## substitutional C on the Si site near the SiO2/4H-SiC(1-100) interface, 0.3 Å into the amorphous SiO2 from interface 1, at a site bonded to 1 C + 3 O
HISS results
remark: one site in one model; a metastable level in HSE06; includes a wider rearrangement of the stack; involves a charge that breaks a bond of the interface's own; the same calculation in HSE06 missed its lab check
ε(-1/-2) − E_VBM, 4H-SiC: 2.20 eV